borophosphosilicate glass with three B and two P to 14 Si (modelled as Si28B6P4O75), reaction P=O + NH3 → P(NH2)-OH of one molecule with one P=O bond, at one 1.45 Å bond picked as typical, with the attacked P bonded to O at 1.45, O at 1.56, O at 1.56 and O at 1.58 Å, and the double bond's O to 1 P by transition-state theory on r²SCAN+rVV10 (remark: not checked against measurements; the glass is a bond-switching model; other bonds change too; may be several orders of magnitude too high; no tunnelling or back reaction) -> log10(r/s⁻¹) for the per-bond rate r at 25 °C and an equilibrium gas pressure of 1 bar -19.5
Al3Ni [Pnma], jump of one host Al atom into a neighboring Al vacancy, 2.83 Å jump with fractional vector 0, -0.39, 0, from the 8d Al site to an equivalent one by PBEsol + a wind-force scattering model (remark: the same calculation in r2SCAN missed its lab check; its sign is often wrong in transition metals) -> electron-wind parameter K = ρZ_wind for I ∥ jump vector, counted negative when the wind drives the atom along the electron flow -34 μΩ cm